According to DFT (r2SCAN), TbScPd in I4₁/amd has a shear modulus of 32 GPa and an elastic modulus of 84 GPa. At the the study of doping limits (r²SCAN+rVV10, against HSE06's band edges) level, Mg5InAl9Te20 in P1 shows an n-type pinning energy below the CBM of 0.84 eV, a p-type doping limit relative to the valence band maximum of 1.08 eV and a lower of the n-type and p-type doping limits of 0.84 eV.